Within ωB97X-D3(BJ), gaseous BeBr⁺ (singlet, cation of: beryllium monobromide) is found to have a Be-Br distance of 1.871 Å.